Computed values

crystal  system  theory  computed band gap [eV]  measured
spinel copper thiochromite  starting from the I41/amd structure  SCAN  0.0  band gap 0 eV (spinel, metallic, no gap)